Calculated properties

1. Bi$_2$O$_2$Se (I4/mmm), neutral Bi self-interstitial (Bi$_{i}$), 25-atom host supercell, chemical potentials taken from the elemental phases: GGA-PBEsol defect formation energy 5.68 eV
2. MgCu2-type ZrV$_2$, neutral Zr vacancy defect (Va$_{Zr}$), 24-atom supercell, V-rich conditions: LAK (remark: doubtful: it includes the strain energy of another functional's geometry) defect formation energy 3.43 eV